Simulation summary

With HSE06-D3(BJ)//r²SCAN+rVV10, we obtain for the reaction O-Zr(NMe2)3* + H2O → O-Zr(NMe2)2(OH)* + HNMe2 (co-reactant's ligand exchange; following O-H* + Zr(NMe2)4 → O-Zr(NMe2)3* + HNMe2; the grafted Zr is bonded to two O of the surface) on hydroxylated monoclinic ZrO₂(1̄11) surface with a bridging OH density of 4.5 nm⁻² (periodic surface cell, 1.33 nm²) (remark: r2SCAN+rVV10 missed its lab check on barriers; a higher saddle may lie on the way; the barrier may be largely the molecule's release from another site) an Ea (relative to the adsorbed state) of 1.28 eV, a transition state energy with respect to the isolated reactants of 0.10 eV and a barrier for the back reaction of the adsorbed products of 0.91 eV.
With DD-PBE0 on HSE06 geometries, we obtain for B on Si's site next to interstitial Co in diamond cubic Si (Fd-3m) (charge 0, spin 1, about C3v symmetry, nucleus: Si with 1 B at 2.09 Å and 3 Si at 2.39 Å, 4.26 Å from the atom with the most spin) (remark: the isotropic part lacks core polarization) a ²⁹Si Fermi contact term of 3.95 MHz and a silicon-29 dipolar hyperfine coupling constant (A∥ − A_iso)/2 of -0.22 MHz.
With transition-state theory on HSE06-D3(BJ)//r²SCAN+rVV10, we obtain for MoO2Cl2 adsorbed on a full inhibitor layer of 3-hexyne (bound by hexyne + H* → C6H11*; 2.7 per nm²) on native oxide of molybdenum, modeled as amorphous MoO₃ with 4.1 OH per nm² (A = 1.46 nm², P = 10 Pa) (remark: not checked against measurements; one patch of a glass that a learned potential made; with estimated vibrations) a log10 θ_mol,eq (fractional, non-reactive) at 400 °C of -8.9.
With r²SCAN ΔSCF on r²SCAN+rVV10 geometries, we obtain for an N atom (bonded to 2 C, and to Ru of the surface) of intact adsorbed pyridine on O(2×2)/Ru(0001) surface with hcp-site O at 1/4 ML coverage (coverage = 0.99/nm2) (remark: not checked against measurements) a core-level N 1s binding-energy shift (relative to N bonded to 2 C in gaseous pyridine, after adding the adsorbate-free surface's work function) of -0.14 eV, an initial-state part of the N 1s shift (relative to N bonded to 2 C in gaseous pyridine, after adding the adsorbate-free surface's work function) of 2.82 eV and a final-state (screening) part of the N 1s shift (relative to N bonded to 2 C in gaseous pyridine, after adding the adsorbate-free surface's work function) of -2.96 eV.